Simulation summary

HfNi2Si2 (I4/mmm); DFT-PBEsol; net magnetic moment: 0.00 μB/atom
triclinic W2O5 (tungsten oxide) (P-1); DFT (r2SCAN); net magnetic moment: 0.00 μB/atom
orthorhombic RaLaFe2O5 (radium lanthanum iron oxide) (Pbam); DFT (r2SCAN); net magnetic moment: 0.00 μB/atom
rhombohedral MnTi3N4 (manganese titanium nitride) (R-3m); DFT (r2SCAN); net magnetic moment: 0.00 μB/atom
orthorhombic Li4Zn3Si2O8(O2) (C222_1); DFT (r2SCAN); net magnetic moment: 0.00 μB/atom
trigonal Li-Hf-Re compound LiHf3Re2 (P-3m1); DFT (r2SCAN); net magnetic moment: 0.00 μB/atom
La4Au2O9 (P-421c); DFT (r2SCAN); net magnetic moment: 0.00 μB/atom
orthorhombic ScTi3V4Mo4B8C4 (Amm2); DFT-PBEsol; net magnetic moment: 0.00 μB/atom
hexagonal Y2HTe (P6_3mc); r²SCAN+rVV10 (remark: the magnetic order is undecided); net magnetic moment: 0.16 μB/atom
K4InBr4Cl (I4/m); r²SCAN+rVV10; net magnetic moment: 0.00 μB/atom
orthorhombic Ta-V-Cr compound TaVCr (Imma); DFT (r2SCAN); net magnetic moment: 0.00 μB/atom
hexagonal Zr6Ni20P13 (zirconium nickel phosphide) (P-6); DFT (r2SCAN); net magnetic moment: 0.00 μB/atom